DFT results

amorphous In-Ga-Zn oxide (In:Ga:Zn = 1:4:1), O atom (bonded to 1 Ga and 2 Zn; 3.67 Å from the defect) at interstitial H (charge +1; as a hydroxyl; nearest metals Ga at 2.5 Å, In at 2.7 Å, Ga at 2.8 Å, In at 3.1 Å and Ga at 3.2 Å)
functional: r2SCAN
remark: such values missed their lab check; a learned potential made the glass
¹⁷O quadrupolar coupling constant C_Q: 5.38 MHz
electric field gradient asymmetry parameter: 0.63

amorphous In-Ga-Zn-O (In:Ga:Zn = 5:1:6), O atom (bonded to 4 Zn at 1.95 to 2.08 Å), sample 4, generated by quenching, no defect introduced
functional: LAK on r2SCAN geometries
remark: such values missed their lab check; a learned potential made the glass
¹⁷O quadrupolar coupling constant C_Q: -2.73 MHz